2H-WSe2 (P63/mmc) with Cl on 2.08% of the Se sites (6.7×10²⁰ cm⁻³), bulk layered crystal, periodic array of neutral dopants, at the undoped r2SCAN+rVV10 lattice, site symmetry 3m | r2SCAN+rVV10 (remark: not checked against measurements) | ⟨d$_{NN}$⟩ around Cl 2.501 Å | distance of Cl from the ideal lattice position 0.09 Å | average first-shell distance around the replaced atom in the undoped lattice 2.533 Å